Computed values

Within r2SCAN meta-GGA, AlDyB4 [Pbam] is found to have a ΔE_f of -0.55 eV atom⁻¹.
SnGa2Te4 [I422] was studied in r2SCAN+rVV10, where its net magnetic moment μ equals 0.00 μB per atom.
Within r2SCAN with independent particles and HSE06's gap, at 589 nm, MoHg2O4 [P2/c] is found to have a refractive-index anisotropy Δn at 589 nm (when below the direct energy gap) of 0.334 and a n at 589 nm (for ħω < direct E_g) of 2.10.
Within r2SCAN meta-GGA, Sn2Sc6O [P-3m1] is found to have a mass density of 4.84 g/cm3, an energy relative to competing phases of 6 meV/atom, an E_coh of 4.87 eV atom⁻¹ and a DOS(E_F) of 0.56 per eV per atom.